| Formula | Symmetry | System | Method | Remark | Result |
|---|---|---|---|---|---|
| tetragonal ThBiSe (101) | P4/nmm, tetragonal | 11.6 Å thick layer | r2SCAN | - | mean nearest-neighbour distance 3.043 Å; film thickness measured between the outermost atomic centers 10.69 Å; minimum distance between any two atoms 2.895 Å |
| hexagonal InS | P63/mmc, hexagonal | 2D sheet, 4-layer | PBE+D3(BJ) | - | mean nearest-neighbour distance 2.531 Å; vertical distance between the top and bottom atoms 29.39 Å; average interlayer spacing 8.071 Å |
| hexagonal close-packed La (0001) | - | 6.0 Å thick layer | r2SCAN | - | mean nearest-neighbour distance 3.568 Å; film thickness measured between the outermost atomic centers 2.803 Å; minimum distance between any two atoms 3.568 Å |
| trigonal TiNbC (11-20) | P3m1, trigonal | 6.1 Å thick layer | PBEsol | - | mean nearest-neighbour distance 2.058 Å; film thickness measured between the outermost atomic centers 4.499 Å; minimum distance between any two atoms 2.014 Å |
| monoclinic Sc2InAlN4 (010) | C2/m, monoclinic | 6.4 Å thick layer | PBE | - | mean nearest-neighbour distance 2.019 Å; film thickness measured between the outermost atomic centers 4.913 Å; minimum distance between any two atoms 1.892 Å |
| orthorhombic TiVSi4 (110) | F222, orthorhombic | 8.1 Å thick layer | PBE | - | mean nearest-neighbour distance 2.475 Å; film thickness measured between the outermost atomic centers 7.122 Å; minimum distance between any two atoms 2.423 Å |
| tetragonal FeSbO4 (110) | I41md, tetragonal | 9.4 Å thick layer | PBE | - | mean nearest-neighbour distance 1.917 Å; film thickness measured between the outermost atomic centers 9.011 Å; minimum distance between any two atoms 1.827 Å |
| monoclinic CuAu2 (001) | C2/c, monoclinic | 11.4 Å thick layer | PBEsol | - | mean nearest-neighbour distance 2.703 Å; film thickness measured between the outermost atomic centers 9.226 Å; minimum distance between any two atoms 2.673 Å |
| A-type Y2O3 (11-20) | - | 7.3 Å thick layer | PBE | - | mean nearest-neighbour distance 2.169 Å; film thickness measured between the outermost atomic centers 5.755 Å; minimum distance between any two atoms 2.103 Å |
| SnS2 | I-42d | (110) surface, 5.7 Å film | LDA | - | mean nearest-neighbour distance 2.367 Å; film thickness measured between the outermost atomic centers 3.930 Å; minimum distance between any two atoms 2.346 Å |
| monoclinic Sc2O3 (100) | C2/m, monoclinic | 5.6 Å thick layer | r2SCAN | - | mean nearest-neighbour distance 2.028 Å; film thickness measured between the outermost atomic centers 4.282 Å; minimum distance between any two atoms 2.009 Å |
| Sc2InN3 | - | slab model of the (001) surface, approximately 10 Å thick, {110} in cubic notation, with yttrium replacing the outermost scandium | PBEsol | - | mean nearest-neighbour distance 2.205 Å; vertical distance between the top and bottom atoms 8.135 Å; minimum distance d_min from a substitution site to any atom in the rest of the slab 2.245 Å |
| orthorhombic MnCoB2 (100) | Pmn21, orthorhombic | 7.6 Å thick layer | PBE | - | mean nearest-neighbour distance 1.936 Å; film thickness measured between the outermost atomic centers 6.133 Å; minimum distance between any two atoms 1.773 Å |
| monoclinic ZrWN2O2 (010) | Pc, monoclinic | 15.3 Å thick layer | PBE | - | mean nearest-neighbour distance 1.937 Å; film thickness measured between the outermost atomic centers 15.07 Å; minimum distance between any two atoms 1.773 Å |
| rhombohedral ScAlO3 (11-20) | R3c, rhombohedral | 10.2 Å thick layer | PBE | - | mean nearest-neighbour distance 1.903 Å; film thickness measured between the outermost atomic centers 9.283 Å; minimum distance between any two atoms 1.822 Å |
| rhombohedral HfTaC2 (11-20) | R-3m, rhombohedral | 6.4 Å thick layer | r2SCAN | - | mean nearest-neighbour distance 2.107 Å; film thickness measured between the outermost atomic centers 4.739 Å; minimum distance between any two atoms 2.048 Å |
| sylvite (KCl) | - | (110) surface, 20.3 Å thick layer | PBE | - | mean nearest-neighbour distance 3.136 Å; film thickness measured between the outermost atomic centers 17.98 Å; minimum distance between any two atoms 3.074 Å |
| orthorhombic InGa2P3 (010) | Imm2, orthorhombic | 11.8 Å thick layer | PBEsol | - | mean nearest-neighbour distance 2.368 Å; film thickness measured between the outermost atomic centers 10.51 Å; minimum distance between any two atoms 2.325 Å |
| half-Heusler NbFeSb (110) | - | 8.4 Å thick layer | PBE | doubtful | mean nearest-neighbour distance 2.451 Å; film thickness measured between the outermost atomic centers 6.720 Å; minimum distance between any two atoms 2.351 Å |
| GaAlO3 | R3m | (11-20) surface, 6.2 Å film | PBEsol | - | mean nearest-neighbour distance 1.828 Å; film thickness measured between the outermost atomic centers 5.850 Å; minimum distance between any two atoms 1.704 Å |
| TaV4 | - | slab model of the (110) surface, approximately 8 Å thick, {321} in cubic notation, with titanium replacing the outermost vanadium | PBE | - | mean nearest-neighbour distance 2.533 Å; vertical distance between the top and bottom atoms 7.196 Å |
| orthorhombic HfVO4 (010) | Cmmm, orthorhombic | 9.9 Å thick layer | PBEsol | - | mean nearest-neighbour distance 1.933 Å; film thickness measured between the outermost atomic centers 8.920 Å; minimum distance between any two atoms 1.816 Å |
| monoclinic HfSe2 (001) | P21/c, monoclinic | 13.2 Å thick layer | r2SCAN | - | mean nearest-neighbour distance 2.593 Å; film thickness measured between the outermost atomic centers 12.40 Å; minimum distance between any two atoms 2.457 Å |
| beta-Ag2Se (001) | - | 7.7 Å thick layer | PBE | - | mean nearest-neighbour distance 2.564 Å; film thickness measured between the outermost atomic centers 6.594 Å; minimum distance between any two atoms 2.530 Å |